Simulation summary

formula	case	theory	remark	result
(0001) Al<sub>0.25</sub>Ga<sub>0.75</sub>N capped with Al<sub>2</sub>O<sub>3</sub>	N vacancy (charge +1; 1.5 Å into the Al0.25Ga0.75N from the interface at the Ga face (0001) of Al0.25Ga0.75N; nearest its centre are O at 0.1 Å, Al at 1.9 Å and Ga at 2.0 Å) in a stack	PBEsol on HSE06 geometries	atoms' shifts narrowly missed their lab check; one small model of the interface; the glass has partly ordered; includes a wider rearrangement of the stack; atoms move off their sites	defect-induced N 1s BE shift in the initial-state approximation (one atom, 3.3 Å from the defect center) -0.11 eV; defect-induced Ga 2p BE shift in the initial-state approximation (one atom, 3.7 Å from the defect center) 0.11 eV
SiO2 on the polar faces of GaN	N vacancy (charge -1; 5.9 Å into the GaN from the interface at the N face (000-1) of GaN; nearest its centre are Ga at 1.8 Å, Ga at 1.8 Å and Ga at 1.8 Å) in a stack	PBEsol on HSE06 geometries	atoms' shifts narrowly missed their lab check; one small model of the interface	defect-induced N 1s core-level binding energy shift (initial-state approximation, mean of 2 atoms at 3.2 Å from the defect centre, lower-valued of 2 groups there) -0.46 eV; initial-state N 1s core-level shift (CLS) in binding energy due to the defect for a single atom at 3.2 Å from its centre (higher in value of 2 inequivalent sites there) -0.41 eV; initial-state ΔBE(N 1s) due to the defect (avg. of 3 atoms, 3.3 Å from defect center) -0.48 eV; defect-induced Ga 2p BE shift in the initial-state approximation (one atom, 3.3 Å from the defect center) -0.38 eV; defect-induced N 1s BE shift in the initial-state approximation (one atom, 3.4 Å from the defect center) -0.63 eV
monoclinic HfO2(010) between TiN(001) electrodes	C on O's site (2.2 Å into the monoclinic HfO2(010) from the electrode's outer plane; nearest its centre are C at 0.0 Å, Ti at 2.0 Å and Hf at 2.1 Å) in a stack	PBEsol on r2SCAN geometries	atoms' shifts narrowly missed their lab check; one small model of the interface; the stack has a lower, rebuilt form; includes a wider rearrangement of the stack	defect-induced initial-state N 1s binding-energy shift for one atom 3.0 Å from the defect center (lower-valued of 2 site types at that distance) -0.06 eV; mean initial-state N 1s core-level shift (CLS) in binding energy due to the defect for 2 atoms at 3.0 Å from its centre (higher in value of 2 inequivalent sets there) 0.01 eV; defect-induced O 1s BE shift in the initial-state approximation (one atom, 3.0 Å from the defect center) 0.67 eV; defect-induced initial-state O 1s binding-energy shift for one atom 3.1 Å from the defect center (lower-valued of 2 site types at that distance) -0.21 eV; initial-state O 1s core-level shift (CLS) in binding energy due to the defect for a single atom at 3.1 Å from its centre (higher in value of 2 inequivalent sites there) 0.55 eV; defect-induced N 1s BE shift in the initial-state approximation (one atom, 3.1 Å from the defect center) -0.11 eV
Si<sub>4</sub>O<sub>5</sub>N<sub>2</sub>-covered Si(001)	interstitial H (charge +1; 1.7 Å into the amorphous Si4O5N2 from the interface; nearest its centre are H at 0.0 Å, N at 1.0 Å and O at 2.0 Å) in a stack	PBEsol on HSE06 geometries	atoms' shifts narrowly missed their lab check; one small model of the interface	defect-induced N 1s BE shift in the initial-state approximation (one atom, 2.8 Å from the defect center) 0.69 eV; defect-induced Si 2p BE shift in the initial-state approximation (one atom, 2.8 Å from the defect center) 0.56 eV; defect-induced Si 2p BE shift in the initial-state approximation (one atom, 2.9 Å from the defect center) 0.55 eV; defect-induced O 1s BE shift in the initial-state approximation (one atom, 2.9 Å from the defect center) 0.73 eV; defect-induced O 1s BE shift in the initial-state approximation (one atom, 3.0 Å from the defect center) 0.74 eV; defect-induced Si 2p BE shift in the initial-state approximation (one atom, 3.2 Å from the defect center) 0.68 eV
Si<sub>3</sub>N<sub>4</sub>-covered Si(001)	N dangling bond (backed by two Si) (charge -1; 0.3 Å into the amorphous Si3N4 from the interface; nearest its centre are N at 0.0 Å, Si at 1.6 Å and Si at 1.6 Å) in a stack	PBEsol on HSE06 geometries	atoms' shifts narrowly missed their lab check; one small model of the interface	defect-induced N 1s BE shift in the initial-state approximation (one atom, 0.0 Å from the defect center) -2.07 eV; defect-induced initial-state Si 2p binding-energy shift for one atom 1.6 Å from the defect center (lower-valued of 2 site types at that distance) -1.06 eV; initial-state Si 2p core-level shift (CLS) in binding energy due to the defect for a single atom at 1.6 Å from its centre (higher in value of 2 inequivalent sites there) -0.94 eV; initial-state ΔBE(N 1s) due to the defect (avg. of 2 atoms, 2.8 Å from defect center) -0.61 eV; initial-state ΔBE(N 1s) due to the defect (avg. of 2 atoms, 2.9 Å from defect center) -0.53 eV; defect-induced Si 2p BE shift in the initial-state approximation (one atom, 3.3 Å from the defect center) -0.39 eV
Si3N4 on the polar faces of Al0.25Ga0.75N	N vacancy (charge -1; 1.4 Å into the amorphous Si3N4 from the interface at the N face (000-1) of Al0.25Ga0.75N; nearest its centre are Si at 1.0 Å, Si at 1.7 Å and Si at 2.0 Å) in a stack	PBEsol on HSE06 geometries	atoms' shifts narrowly missed their lab check; one small model of the interface	defect-induced N 1s BE shift in the initial-state approximation (one atom, 3.2 Å from the defect center) -0.19 eV; defect-induced Al 2p BE shift in the initial-state approximation (one atom, 3.2 Å from the defect center) -0.37 eV; defect-induced N 1s BE shift in the initial-state approximation (one atom, 3.3 Å from the defect center) -0.58 eV; defect-induced Ga 2p BE shift in the initial-state approximation (one atom, 3.4 Å from the defect center) -0.31 eV
orthorhombic Hf0.5Zr0.5O2 between TiN(111) electrodes	Al on Ti's site (in the electrode's outer plane that the polarization points towards; nearest its centre are Al at 0.0 Å, N at 2.0 Å and N at 2.3 Å) in a stack	PBEsol on r2SCAN geometries	atoms' shifts narrowly missed their lab check; one small model of the interface; includes a wider rearrangement of the stack; atoms move off their sites; the stack's own moments are left out	defect-induced N 1s BE shift in the initial-state approximation (one atom, 2.0 Å from the defect center) 0.02 eV; defect-induced N 1s BE shift in the initial-state approximation (one atom, 2.3 Å from the defect center) -0.06 eV; defect-induced initial-state Ti 2p binding-energy shift for one atom 2.9 Å from the defect center (lower-valued of 2 site types at that distance) -0.38 eV; initial-state Ti 2p core-level shift (CLS) in binding energy due to the defect for a single atom at 2.9 Å from its centre (higher in value of 2 inequivalent sites there) 0.14 eV; defect-induced O 1s BE shift in the initial-state approximation (one atom, 2.9 Å from the defect center) -0.44 eV; defect-induced Ti 2p core-level binding energy shift (initial-state approximation, mean of 2 atoms at 3.0 Å from the defect centre, lower-valued of 2 groups there) -0.20 eV
SiO<sub>2</sub> over Si<sub>3</sub>N<sub>4</sub> (model #2)	N dangling bond (backed by two Si) (charge -1; 5.1 Å into the amorphous Si3N4 from the interface; nearest its centre are N at 0.0 Å, Si at 1.6 Å and Si at 1.6 Å) in a stack	PBEsol on HSE06 geometries	atoms' shifts narrowly missed their lab check; one small model of the interface	defect-induced N 1s BE shift in the initial-state approximation (one atom, 0.0 Å from the defect center) -2.21 eV; defect-induced initial-state Si 2p binding-energy shift for one atom 1.6 Å from the defect center (lower-valued of 2 site types at that distance) -1.20 eV; initial-state Si 2p core-level shift (CLS) in binding energy due to the defect for a single atom at 1.6 Å from its centre (higher in value of 2 inequivalent sites there) -1.10 eV; defect-induced initial-state N 1s binding-energy shift for one atom 2.7 Å from the defect center (3rd highest value among 3 site types at that distance) -0.99 eV; defect-induced N 1s BE shift without final-state effects (one atom 2.7 Å from the defect center, 2nd highest signed value of the 3 site types there) -0.75 eV; defect-induced N 1s BE shift without final-state effects (one atom 2.7 Å from the defect center, maximum signed value of the 3 site types there) -0.65 eV
nitrided SiO<sub>2</sub>/4H-SiC (polar faces)	O vacancy (charge 0; 2.0 Å into the amorphous SiO2 from the interface at the Si face (0001) of 4H-SiC; nearest its centre are Si at 1.5 Å, Si at 1.5 Å and O at 2.5 Å) in a stack	PBEsol on HSE06 geometries	atoms' shifts narrowly missed their lab check; one small model of the interface	defect-induced N 1s BE shift in the initial-state approximation (one atom, 2.8 Å from the defect center) -0.07 eV; defect-induced C 1s BE shift in the initial-state approximation (one atom, 3.0 Å from the defect center) 0.16 eV; defect-induced Si 2p BE shift in the initial-state approximation (one atom, 3.0 Å from the defect center) 0.01 eV; defect-induced Si 2p BE shift in the initial-state approximation (one atom, 3.4 Å from the defect center) -0.06 eV; defect-induced C 1s BE shift in the initial-state approximation (one atom, 3.4 Å from the defect center) 0.01 eV; defect-induced O 1s BE shift in the initial-state approximation (one atom, 3.5 Å from the defect center) -0.07 eV
N-incorporated SiO<sub>2</sub> on Si(110)	N dangling bond (backed by two Si) (charge +1; 0.2 Å into the Si from the interface; nearest its centre are N at 0.0 Å, Si at 1.7 Å and Si at 1.7 Å) in a stack	PBEsol on HSE06 geometries	atoms' shifts narrowly missed their lab check; one small model of the interface; the defect has rebonded away from its first site	defect-induced N 1s BE shift in the initial-state approximation (one atom, 0.0 Å from the defect center) 1.30 eV; defect-induced initial-state Si 2p binding-energy shift for one atom 1.7 Å from the defect center (lower-valued of 2 site types at that distance) 0.77 eV; initial-state Si 2p core-level shift (CLS) in binding energy due to the defect for a single atom at 1.7 Å from its centre (higher in value of 2 inequivalent sites there) 1.38 eV; defect-induced Si 2p BE shift in the initial-state approximation (one atom, 1.8 Å from the defect center) 1.11 eV; defect-induced N 1s BE shift in the initial-state approximation (one atom, 2.7 Å from the defect center) 0.39 eV; defect-induced O 1s core-level binding energy shift (initial-state approximation, mean of 2 atoms at 2.8 Å from the defect centre, lower-valued of 2 groups there) 0.51 eV
(0001) GaN capped with Al<sub>2</sub>O<sub>3</sub>	O vacancy (charge 0; 0.8 Å into the amorphous Al2O3 from the interface at the Ga face (0001) of GaN; nearest its centre are Al at 1.5 Å, Ga at 1.6 Å and Al at 2.1 Å) in a stack	PBEsol on HSE06 geometries	atoms' shifts narrowly missed their lab check; one small model of the interface; the glass has partly ordered	defect-induced initial-state N 1s binding-energy shift for one atom 2.9 Å from the defect center (lower-valued of 2 site types at that distance) -0.19 eV; initial-state N 1s core-level shift (CLS) in binding energy due to the defect for a single atom at 2.9 Å from its centre (higher in value of 2 inequivalent sites there) -0.08 eV; defect-induced O 1s core-level binding energy shift (initial-state approximation, mean of 2 atoms at 2.9 Å from the defect centre, lower-valued of 2 groups there) 0.07 eV; initial-state O 1s core-level shift (CLS) in binding energy due to the defect for a single atom at 2.9 Å from its centre (higher in value of 2 inequivalent sites there) 0.12 eV; defect-induced N 1s BE shift in the initial-state approximation (one atom, 3.2 Å from the defect center) -0.25 eV; defect-induced Ga 2p BE shift in the initial-state approximation (one atom, 3.2 Å from the defect center) 0.03 eV
pseudomorphic Al<sub>0.25</sub>Ga<sub>0.75</sub>N/GaN(0001)	interstitial H (charge +1; 2.7 Å into the Al0.25Ga0.75N from the interface at the Ga face (0001) of GaN; nearest its centre are H at 0.0 Å, N at 1.0 Å and Al at 2.0 Å) in a stack	PBEsol on HSE06 geometries	atoms' shifts narrowly missed their lab check; one small model of the interface; the alloy is an ordered stand-in	defect-induced N 1s BE shift in the initial-state approximation (one atom, 1.0 Å from the defect center) 0.84 eV; defect-induced Al 2p BE shift in the initial-state approximation (one atom, 2.0 Å from the defect center) 0.93 eV; initial-state ΔBE(Ga 2p) due to the defect (avg. of 3 atoms, 2.4 Å from defect center) 0.29 eV; initial-state ΔBE(N 1s) due to the defect (avg. of 3 atoms, 2.6 Å from defect center) 0.40 eV; initial-state ΔBE(N 1s) due to the defect (avg. of 6 atoms, 3.3 Å from defect center) 0.29 eV; initial-state ΔBE(Ga 2p) due to the defect (avg. of 2 atoms, 3.4 Å from defect center) 0.28 eV